Simulation summary

4H-SiC, Si–Cl defect pair (Si_C–Cl_C), 4H polytype, charge +2, spin 1/2, on the hexagonal site of C and the quasi-cubic site of C, about Cs symmetry, nucleus: Si with 4 C at 1.88 to 1.92 Å and 1 Si at 2.62 Å, 2.62 Å from the atom with the most spin by r²SCAN on HSE06 geometries (remark: the isotropic part lacks core polarization) => ²⁹Si a_iso 2.98 MHz, anisotropic ²⁹Si hyperfine constant b (A∥ = a + 2b) -1.39 MHz
diamond cubic Si, Ga–Au defect pair (Ga_Si–Au_Si), charge 0, spin 1, about C3v symmetry, nucleus: Si with 4 Si at 2.34 to 2.36 Å, 3.91 Å from the atom with the most spin, mean of 6 alike by HSE (remark: the ground state is unsure; the isotropic part lacks core polarization) => ²⁹Si a_iso -3.99 MHz, anisotropic ²⁹Si hyperfine constant b (A∥ = a + 2b) -1.98 MHz